Computed values

AM05 predicts that VTiCN (P2/m) has a density of states within about 0.2 eV of the Fermi level of 0.419 states/eV per atom.